Calculations on P on In's site near the interface of Al2O3 on In-terminated InP(001) (0.9 Å into the InP from interface 1, the upper cation-terminated (001) face of InP against Al2O3, at a site bonded to 2 O + 2 P) with TASK (remark: one site in one model; a metastable level in HSE06; a charge may be bound only by the small cell; the same calculation in HSE06 missed its lab check) yield a transition level above valence band of InP (+2/+1) of 1.48 eV.